Sr2SeAt2 (P-3m1) was studied in r2SCAN+rVV10 shifted to the HSE06 gap, where its RI (long-wavelength limit) equals 2.11, its high-frequency dielectric constant equals 4.43, its refractive index n (λ = 589 nm) equals 2.20, its optical birefringence (λ → ∞) equals 0.010, its refractive-index anisotropy at 589 nm equals 0.012 and its Abbe number Vd equals 15. Br₆Li₂MnTl (R-3) was studied in r2SCAN+U+rVV10 shifted to the HSE06 gap, where its RI (long-wavelength limit) equals 2.12, its high-frequency dielectric constant equals 4.51, its refractive index n (λ = 589 nm) equals 1.70, its optical birefringence (λ → ∞) equals 0.100, its refractive-index anisotropy at 589 nm equals 0.525 and its direct absorption onset at α = 1 μm⁻¹ equals 1.56 eV. C₁₆H₁₀CoN₁₂ (C2/m) was studied in r2SCAN+rVV10 shifted to the HSE06 gap, where its RI (long-wavelength limit) equals 1.71, its high-frequency dielectric constant equals 2.94, its refractive index n (λ = 589 nm) equals 1.74, its optical birefringence (λ → ∞) equals 0.127, its refractive-index anisotropy at 589 nm equals 0.138 and its Abbe number Vd equals 36. Within r2SCAN shifted to the HSE06 gap, AuORb (I4/mmm) is found to have a RI (long-wavelength limit) of 1.98, a high-frequency dielectric constant of 3.92, a refractive index n (λ = 589 nm) of 2.06, an optical birefringence (λ → ∞) of 0.175, a refractive-index anisotropy at 589 nm of 0.213 and an Abbe number Vd of 17. GeO₆SrTe (P312) was studied in r2SCAN shifted to the HSE06 gap, where its RI (long-wavelength limit) equals 1.78, its high-frequency dielectric constant equals 3.18, its refractive index n (λ = 589 nm) equals 1.81, its optical birefringence (λ → ∞) equals 0.045, its refractive-index anisotropy at 589 nm equals 0.048 and its Abbe number Vd equals 50. CdCl₅LiNa₂ (Cmc2₁) was studied in r2SCAN shifted to the HSE06 gap, where its RI (long-wavelength limit) equals 1.69, its high-frequency dielectric constant equals 2.84, its refractive index n (λ = 589 nm) equals 1.71, its optical birefringence (λ → ∞) equals 0.016, its refractive-index anisotropy at 589 nm equals 0.017 and its Abbe number Vd equals 41. C₇H₉NO₄S (P-1) was studied in r2SCAN+rVV10 shifted to the HSE06 gap, where its RI (long-wavelength limit) equals 1.75, its high-frequency dielectric constant equals 3.08, its refractive index n (λ = 589 nm) equals 1.79, its optical birefringence (λ → ∞) equals 0.305, its refractive-index anisotropy at 589 nm equals 0.346 and its Abbe number Vd equals 27. Li₃MoO₆Sr₂ (C2/m) was studied in r2SCAN+U shifted to the HSE06 gap, where its RI (long-wavelength limit) equals 1.98, its high-frequency dielectric constant equals 3.94, its refractive index n (λ = 589 nm) equals 2.04, its optical birefringence (λ → ∞) equals 0.086, its refractive-index anisotropy at 589 nm equals 0.068 and its direct absorption onset at α = 1 μm⁻¹ equals 2.07 eV. Within r2SCAN+U+rVV10 shifted to the HSE06 gap, Br₃Fe (P1) is found to have a RI (long-wavelength limit) of 2.03, a high-frequency dielectric constant of 4.12, a refractive index n (λ = 589 nm) of 2.23, an optical birefringence (λ → ∞) of 0.190, a refractive-index anisotropy at 589 nm of 0.307 and a direct absorption onset at α = 1 μm⁻¹ of 2.69 eV. Within r2SCAN shifted to the HSE06 gap, CaFeOSe (Pnma) is found to have a RI (long-wavelength limit) of 2.19, a high-frequency dielectric constant of 4.79, a refractive index n (λ = 589 nm) of 2.28, an optical birefringence (λ → ∞) of 0.118, a refractive-index anisotropy at 589 nm of 0.152 and an Abbe number Vd of 15. Within r2SCAN shifted to the HSE06 gap + spin-orbit coupling, C₃H₆BiI₂NS₂ (C2/c) is found to have a RI (long-wavelength limit) of 2.28, a high-frequency dielectric constant of 5.20, a refractive index n (λ = 589 nm) of 2.57, an optical birefringence (λ → ∞) of 0.082, a refractive-index anisotropy at 589 nm of 0.273 and a direct absorption onset at α = 1 μm⁻¹ of 2.65 eV. V2O3 (P21/c) was studied in r2SCAN+U shifted to the HSE06 gap, where its RI (long-wavelength limit) equals 2.38, its high-frequency dielectric constant equals 5.68, its refractive index n (λ = 589 nm) equals 2.71, its optical birefringence (λ → ∞) equals 0.237, its refractive-index anisotropy at 589 nm equals 0.435 and its direct absorption onset at α = 1 μm⁻¹ equals 2.38 eV.